First-principles data

HSE06 hybrid DFT predicts that a C vacancy near the interface of SiO2 on 4H-SiC(11-20) (2.2 Å into the 4H-SiC from interface 2, at a site bonded to 4 Si) (remark: one site in one model; the defect moves or rebonds away from this site) has an integrated spin density in charge state +2 of 0.00 μB and a shortest Si-Si distance across the vacancy in charge state +2 of 3.12 Å.